Computed values

- GaBP₂ (P4̄m2, No. 115), neutral Kr interstitial defect, 32-atom supercell, referenced to the pure elements: DFT (r2SCAN) defect formation energy 7.90 eV
- Co₆Ti₅Sc (Immm, No. 71), neutral antisite Co on the Ti sublattice (site 2 of 3), 24-atom supercell, referenced to the pure elements: DFT (r2SCAN) defect formation energy 1.14 eV
- Zn₃CdSe₄ (Pmm2, No. 25), neutral antisite Zn on the Cd sublattice, 32-atom supercell, referenced to the pure elements: DFT (r2SCAN) defect formation energy -0.18 eV
- Sc₂CsF₇ (Cmmm, No. 65), neutral F monovacancy (site 3 of 3), 30-atom supercell, referenced to the pure elements: SevenNet-0+D3(BJ) (machine-learned potential) defect formation energy 4.35 eV
- Ag₂CaSr (Pmma, No. 51), neutral Ag monovacancy (next to 2 Ag, 6 Ca and 1 Sr), 32-atom supercell, referenced to the pure elements: DFT (LDA) (remark: doubtful: it includes the strain energy of another functional's geometry) defect formation energy 1.06 eV
- Ru₇Lu₄Ge₆ (Im3̄m, No. 229), neutral Ru monovacancy (4-fold site), 34-atom supercell, referenced to the pure elements: DFT (r2SCAN) defect formation energy 1.46 eV
- Al₃PtCa₂ (R3̄m, No. 166), neutral C interstitial defect, 24-atom supercell, referenced to the pure elements: PET-OMAD-S (machine-learned potential) defect formation energy 2.26 eV
- In₂YBa (P4/mmm, No. 123), neutral antisite Y on the In sublattice, 32-atom supercell, referenced to the pure elements: r2SCAN+SOC (remark: doubtful: it includes the strain energy of another functional's geometry) defect formation energy 1.57 eV
- Al₄Ga₃P₃Sb₄ (Cm, No. 8), neutral Ga monovacancy (next to 4 Sb), 42-atom supercell, referenced to the pure elements: PET-MAD-S 1.6 (machine-learned potential) defect formation energy 2.33 eV
- Fe₈RuMo₃ (P3m1, No. 156), neutral Fe monovacancy (site 4 of 4), 36-atom supercell, referenced to the pure elements: DFT (r2SCAN) (remark: doubtful: it includes the strain energy of another functional's geometry) defect formation energy 0.51 eV
- Ti₃TaSr₄O₁₂ (Im3̄m, No. 229), neutral O monovacancy (next to 2 Ti), 40-atom supercell, referenced to the pure elements: DFT (r2SCAN) defect formation energy 6.51 eV
- Rh₇W (Fm3̄m, No. 225), neutral Rh monovacancy (next to 12 Rh), rhodium-rich, 32 atoms/cell: DFT (r2SCAN) (remark: doubtful) defect formation energy 1.86 eV